First-principles data

Task: estimate the r²SCAN result for orthorhombic Ti6NbGa5 (space group Immm, #71).
Answer: minimum titanium–gallium bond distance d_min 2.64 angstrom and minimum titanium–niobium bond distance d_min 2.78 angstrom

Q: What does r²SCAN give for β-ZrMo2O8?
A: The modulus of the molybdenum nuclear quadrupole coupling e²Qq/h is 7.87 MHz and the highest-frequency Mo NQR line is 2.18 MHz.

Task: estimate the r²SCAN result for monoclinic In8Sn3 (space group C2/m, #12).
Answer: Bader volume averaged over In sites 25.9 Å3 and Bader volume averaged over Sn sites 29.0 Å3

Q: What does r²SCAN+rVV10 shifted to the HSE06 gap give for Cd2GeBr6 (space group P-31m)?
A: The long-wavelength limit of the optical refractive index n_∞ is 2.15, the electronic contribution to the dielectric constant is 4.63, the n(589 nm) is 2.24, the long-wavelength Δn is 0.054, the birefringence at a wavelength of 589 nm is 0.063 and the V-number is 17.

Task: estimate the r²SCAN+rVV10 result for triclinic NbI5 (space group P-1, #2).
Answer: average electron effective mass 2.70 m₀

Task: estimate the r²SCAN result for orthorhombic Ba28In11 (space group Imm2, #44).
Answer: average partial charge on barium by Bader partitioning 0.91 e and average partial charge on indium by Bader partitioning -2.33 e

Q: What does r²SCAN+rVV10 give for rhombohedral SrIn8Bi6 (space group R-3, #148)?
A: The volume is 32.6 Å³/atom.

Q: What does r²SCAN give for tetragonal Nb2CrMn (space group P4/mmm, #123)?
A: The volume-normalised absorption cross-section of a small spherical particle in water over 400–700 nm is 7.8 μm²/μm³ and the volume-normalised absorption cross-section of a small spherical particle in water over 700–1350 nm is 4.2 μm²/μm³.